First-principles data

Within r²SCAN+SOC, In replacing Sn (In_Sn) (4-fold site) in La2Cu4AlSn3 [C222, No. 21] (substituted fraction x = 1/9) is found to have a ΔE_sub of 0.19 eV.

Within HSE06, a neutral N vacancy (next to 2 Hf and 4 Ti) in Hf3ZrTi2N6 [P4/mmm] (48-atom cell, from the pure elements) (remark: doubtful: it includes the strain energy of another functional's geometry) is found to have a formation energy E_f of 2.71 eV.

VTaNbC3 [I4mm, No. 107] was studied in vdW-DF2, where its calculated band gap equals 0.00 eV.

Pt replacing Au (Pt_Au) (14-fold site) in Ca3Au4Sn [R-3m, No. 166] (substituted fraction x = 1/16) was studied in r²SCAN+SOC (remark: doubtful: it includes the strain energy of another functional's geometry), where its ΔE_sub equals -0.03 eV.

Cu substituting for Ag in ScAg2In [Fm-3m] (1 in 16) was studied in PBEsol, where its ΔE_sub equals 0.15 eV.

the Sn2Te5(010) surface [C2/m, No. 12] (6.4 Å thick layer) was studied in PBEsol, where its conduction band minimum below the vacuum level equals 4.27 eV.

the Au3AgIn5(100) surface [I-4m2, No. 119] (4.6 Å thick layer) was studied in HSE06 (remark: doubtful: it includes the strain energy of another functional's geometry), where its surface energy σ equals 0.58 J m⁻².

the Ba2UCuO6(100) surface [I4/m, No. 87] (5.7 Å thick layer) was studied in HSE06, where its conduction band minimum below the vacuum level equals 2.66 eV.

ordered Hf0.5Ti0.5SSe [P2/m, No. 10] was studied in r²SCAN+D3(BJ) (remark: doubtful: the gap is so narrow that the bands may be crossed or inverted), where its calculated minimum direct band gap equals 0.270 eV.

LiBS2 [I-42d, No. 122] was studied in HSE06, where its formation energy equals -0.89 eV per atom.

Within r²SCAN+rVV10, the Rb3CrH6(110) surface [Fm-3m, No. 225] (6.2 Å thick layer) is found to have a conduction band minimum below the vacuum level of 1.04 eV.

W replacing Ir (W_Ir) in L12 TiIr3 [Pm-3m, No. 221] (16.7% W doping) was studied in r²SCAN, where its density of states N(E) averaged over approximately E_F ± 0.4 eV equals 0.785 states/eV per atom.

Within PBEsol, a neutral missing Cl atom (v_Cl) in ordered LiCl0.5Br0.5 [P-4m2, No. 115] (32-atom simulation cell) is found to have a total magnetic moment per cell of 0.999 Bohr magnetons and a maximum atom-resolved spin moment of 0.014 Bohr magnetons.

the BaAgVTe3(100) surface [P21/m, No. 11] (7.8 Å thick layer) was studied in PET-OMat-S (machine-learned potential), where its surface energy σ equals 0.38 J m⁻².

Within PBEsol, Mg2GeO4 [Imma] is found to have a formation energy of -2.37 eV per atom.

The (100) surface of AgSbS2 [Pnma] (15.4 Å film) was studied in HSE06, where its surface energy σ equals 0.33 J m⁻².